Cs4CdFeF8 (Cmmm) / PBE0 (remark: doubtful: it includes the strain energy of another functional's geometry) / alloy formation enthalpy from the I4/mmm parent compounds Cs₂CdF₄ and Cs₂FeF₄ -1.771 meV atom⁻¹